First-principles data

formula	system	method	remark	r(O–O) [Å]	highest harmonic wavenumber of the defect with the host atoms frozen [cm⁻¹]	average Bader charge of those O atoms [e]
an interstitial O2 molecule in amorphous Ga-Zn oxide (Ga:Zn = 1:2)	charge -1, as a superoxide ion, with O bonded to Zn at 2.07 Å, Zn at 2.28 Å, and O bonded to Zn at 2.00 Å	r²SCAN	a learned potential made the glass	1.330	1167	-0.41
interstitial O2 in amorphous In-Zn-O (In:Zn = 1:5)	charge 0, as a triplet O2 molecule, with O bonded to Zn at 2.33 Å, Zn at 2.38 Å, Zn at 2.41 Å, and O bonded to Zn at 2.23 Å, Zn at 2.45 Å	r²SCAN	a learned potential made the glass	1.242	1303	-0.20